DFT results

| Crystal | Symmetry | Case | Theory | Remark | Result |
|---|---|---|---|---|---|
| W₄TaC₅ | P6̄m2 | +4.5% biaxial strain parallel to (0001) | SevenNet-l3i5 (machine-learned potential) | - | average volume per atom 11 Å3/atom |
| Ag₂S | Cmcm | -0.5% biaxial strain parallel to (001) | PBEsol | without LO-TO splitting | highest phonon wavenumber at q = 0 (without LO–TO splitting) 294 cm-1 |
| AlInCu₂O₄ | P3̄m1 | +2% biaxial (101̄0) strain at constant perpendicular cell length | PBEsol | - | lowest q = 0 optical phonon frequency ν_opt (minus sign if imaginary) 59.44 cm-1 |
| Sb₂Se₂Te | R3m | +3% biaxial strain parallel to (0001) | PBE+D3(BJ) | without LO-TO splitting | highest phonon wavenumber at q = 0 (without LO–TO splitting) 179 cm-1 |
| GaInYN₃ | I4mm | - | PBE | doubtful: the gap is so narrow that the bands may be crossed or inverted | calculated minimum direct band gap 0.179 eV |
| PbSiP2 | P3m1 | +1.6% biaxial strain in the (0001) plane, other dimensions held | PBE+D3(BJ) | - | mean nearest-neighbor separation 2.360 angstrom; shortest Pb–X distance (X in the first shell) 2.645 angstrom; largest Pb–ligand distance in the first coordination shell 2.645 angstrom |
| ZrHfCo₄Si₄ | Cmmm | +1.5% biaxial strain parallel to (001) | PET-OMat-S (machine-learned potential) | - | average volume per atom 14 Å3/atom |
| Zr2VCN2 | P-3m1 | - | revTPSS | doubtful | average volume per atom 11 Å3/atom |
| Co₂CaNa₂F₈ | R3̄m | - | PBE+U | - | cell parameter a 6.092 angstrom; cell length c 18.41 angstrom |
| Hg₄SSeTe₂ | P4̄2m | - | r²SCAN | - | calculated E_gap 0.0 eV |
| Al₃Cu₃N₂F₆ | P4̄m2 | under 2 GPa | PET-MAD-S 1.6 (machine-learned potential) | - | average volume per atom 10 Å3/atom |
| In₆NP₃Sb₂ | P3m1 | - | r²SCAN | - | average volume per atom 27 Å3/atom |
| MoTiN₂ | P3m1 | -1.2% biaxial strain parallel to (0001) | PBE | - | density of electronic states g(E) within roughly 0.4 eV on either side of the Fermi level 0.441 states/eV per atom; strain energy 5.219 meV atom⁻¹; mean in-plane normal stress in the tension-positive convention -7.028 GPa |
| CuPbRb₂Br₆ | P4/mmm | under 1.5 GPa | PBE | - | calculated E_gap 0.0 eV |
| PtMoSe2Te2 | P3m1 | - | r²SCAN+D3(BJ) | - | density of electronic states g(E) within roughly 0.2 eV on either side of the Fermi level 0.490 states/eV per atom |
| Sn₂Si₂CGe₃ | Amm2 | +1.5% [010] uniaxial strain, lateral dimensions fixed | SevenNet-l3i5 (machine-learned potential) | doubtful: it relaxed to a cell whose proportions differ from the given one's by over 8% | strain energy 1.374 meV atom⁻¹; σ (uniaxial, tension positive) 1.309 GPa |